Calculated properties

* CF2 adsorbed on the bare a-InGaZnO4 surface (a = amorphous), coverage 0.86 per nm², reacted: split into CF (on Ga and O) and F (on Ga and Zn), 1 C-F bond opened: RPBE-D3//r2SCAN+rVV10 (remark: not checked against measurements; one small patch, and a learned potential made the glass; other products may be lower) reactive adsorption energy from the gas (negative if exothermic) -3.23 eV
* HfZrO4 (No. 7), vacancy–vacancy complex (V(O)–V(O)), polar orthorhombic phase, Hf and Zr in alternate (001) planes, charge -1, spin 1/2, on the O site with 2 Hf and 2 Zr at a mean 2.19 Å and the O site with 2 Hf and 2 Zr at a mean 2.19 Å, about C1 symmetry, nucleus: O with 2 Zr at 2.02 to 2.19 Å and 1 Hf at 2.09 Å, 3.6 Å from the atom with the most spin: HSE06 hybrid DFT (remark: this charge is never the stable one) isotropic ¹⁷O hyperfine coupling a -8.29 MHz, axial ¹⁷O hyperfine coupling b (A∥ = a + 2b) -1.66 MHz, quadrupole coupling eQVzz/h of ¹⁷O 1.68 MHz, field-gradient asymmetry η 0.57, net spin on the atom (in its Voronoi cell) 0.025 electrons, net s spin on the atom (in its PAW sphere) 0.001 electrons
* amorphous SiO2 with 4.1 OH per nm², band of the bend of OH bonded to Si (mixed with the Si-O stretch of OH bonded to Si; motion of the slab's own bonds; the higher in wavenumber of 2 such; one mode per cell) at the reacting site before the step O-H* + SiPh(OMe)3 → O-SiPh(OMe)2* + MeOH, 1.5 nm² cell: DFT (PBEsol) (remark: not checked against measurements; one small patch, and a learned potential made the glass; less sure, as it couples to atoms that were held; rough, from few k-points) infrared intensity (per cell, summed over both in-plane directions) 280 km/mol
* Cl2 adsorbed on fluorinated monoclinic HfO2(001) with 7.6 bridging F per nm², adsorbed as the whole molecule, 0.95 per square nanometre: ωB97M-V//r2SCAN+rVV10 (remark: not checked against measurements; one of several forms of this termination; the surface is metastable, as it has a lower form) adsorption energy (negative if bound) -0.51 eV